First-principles data

Formula  Symmetry  Case  Theory  Remark  Result
D022 NbPd₃  I4/mmm, tetragonal  -  SCAN  -  N(E) within ~0.2 eV of EF 0.435 states/eV per atom; average Fermi velocity 4.820 10⁵ m/s
HfZrO4  Pmmn  +1.5% biaxial strain in the (001) plane, other dimensions held  DFT-r2SCAN  doubtful  directionally averaged hole effective mass (harmonic mean) 1.449 m₀
GaAl₂Sb₃  Imm2, orthorhombic  -  HSE06@PBE  -  calculated lowest direct bandgap 1.323 eV
WV₃O₈  Pmmm, orthorhombic  -  LAK  -  net magnetization 0.4 μB per atom